{"compound": "InGaZnO4 in the amorphous phase", "system": "Zn atom (bonded to 4 O; 3.86 Å from the defect) at interstitial H (charge +1; as a hydroxyl; nearest metals In at 2.4 Å, In at 2.6 Å, Ga at 2.9 Å, In at 3.0 Å and Ga at 3.1 Å)", "method": "r2SCAN", "remark": "such values missed their lab check; a learned potential made the glass", "zinc-67 quadrupolar coupling C_Q [MHz]": 16.1, "quadrupolar asymmetry parameter ηQ": 0.47}